Computed values

## Co [Pm-3n]
PBEsol results
net spin moment: 1.66 μB per atom
lab value: Co (P63/mmc): saturation moment per atom 1.72 μB (extrapolated to 0 K)

## VNi2Pd [No. 123]
PBEsol results
net spin moment: 0.27 μB per atom

## Cu2MoBr6 [No. 148], +2.4% biaxial strain in the (0001) plane
optB86b-vdW results
net spin moment: 0.22 μB per atom

## FrCoF6 [No. 148]
HSE06 results
net spin moment: 0.25 μB per atom

## Sr2NiO2F2 [No. 139]
PBEsol results
net spin moment: 0.10 μB per atom

## MnSbO2I [P21/m]
AM05+U results
remark: not the ground state
net spin moment: 1.00 μB per atom

## B2 TiCu [No. 221], on the lattice of TiRu
WC results
net spin moment: 0.44 μB per atom

## KBaRu2O6 [Pmmm], on the lattice of KBaTi2O6
r2SCAN results
net spin moment: 0.50 μB per atom

## MnCu4In [No. 216], +2% uniaxial strain along [110]
PBEsol results
net spin moment: 0.67 μB per atom

## MgCuF4 [No. 14]
BEEF-vdW results
net spin moment: 0.17 μB per atom

## B2 CoSi, +6.75% shear strain between [001] and [110]
PBEsol results
net spin moment: 0.24 μB per atom

## MgCr2O5 [No. 63]
HSE06 results
net spin moment: 0.50 μB per atom